Rb2BeH4 [Pnma] was studied in r2SCAN shifted to the HSE06 gap, where its refractive index at long wavelengths equals 1.63, its electronic permittivity equals 2.67, its refractive index at 589 nm equals 1.66, its birefringence at long wavelengths equals 0.001, its birefringence at 589 nm equals 0.001 and its Abbe number equals 32.